DFT results

Formula; Method; Remark; E_sheet + E_free atom − E_sheet+atom at the most stable site [eV]; Relative energy of the permeation transition state (reference: isolated atom) [eV]
isolated Li atom on suspended pristine bilayer SiO2 (hexagonal); HSE06+rVV10 on r2SCAN+rVV10 geometries; the same calculation in r2SCAN+rVV10 missed its lab check; 0.23; 0.27